First-principles data

Sr2CaO3 [P-3m1] by hybrid DFT (HSE06) → computed direct gap E<sub>g</sub>,dir 5.064 eV
Ge<sub>2</sub>La<sub>2</sub>Se [R-3m], at 6 GPa by mBEEF → near-Fermi-level density of states (DOS, window half-width ≈ 0.2 eV) 0.335 states/eV per atom
Bi<sub>2</sub>Ca<sub>2</sub>SSr<sub>2</sub> [I4/mmm] by AM05 → bulk modulus 36 GPa
MgSe<sub>6</sub>TeZn<sub>6</sub> [R3m] by hybrid DFT (HSE06) → computed direct gap E<sub>g</sub>,dir 1.315 eV